DFT results

Crystal, Symmetry, Case, Functional, Remark, Result
As1 P3 Sn2 Zn2, C2, -1% biaxial strain in the (010) plane, HSE06@PBE, -, calculated minimum direct energy gap 1.401 eV
Au3 Cu5 Sn8, P-3m1, -, SevenNet-0 (machine-learned potential), -, GH 15.28 GPa; Hill-averaged Young's modulus 42.95 GPa; C11 93.76 GPa; C12 74.59 GPa; C13 60.83 GPa; C33 103.7 GPa
ZrTi3O8, Cm, -3% biaxial strain in the (010) plane, PBEsol, -, V/N 12 Å³/atom
LaScS3, Pnma, -1.5% biaxial strain in the (010) plane, PBEsol, -, a 7.051 angstrom; cell length b 9.631 angstrom; c lattice constant 6.360 angstrom; theoretical density 4.307 g cm⁻³; average nearest-neighbor distance 2.576 angstrom; shortest bond length from La to its first coordination sphere 2.824 angstrom
Be1 Cd3 Hg3 S7, R3m, -, LDA, -, ΔEf -0.5 eV/atom
Na3TaNb2O9, Cmmm, -, LDA, doubtful: it includes the strain energy of another functional's geometry, ΔEf -2.9 eV/atom
rutile titanium(IV) oxide, P42/mnm, at 10 GPa, PBE, -, enthalpy relative to the P21/c phase 15.57 meV per atom
PtNi3GeSi3, Pm, +1% biaxial strain in the (001) plane, PBE, -, average DOS within approximately ±0.2 eV of the Fermi level 0.283 states/eV per atom